Calculated properties

Crystal & Space group & Functional & E_f [eV per atom] \\
\hline
tetragonal SrCaIn2Al2Te8 & P422 & HSE06 & -0.9 \\
monoclinic Ta4Pt4SiGe3 & Cm & r²SCAN+SOC & -0.4 \\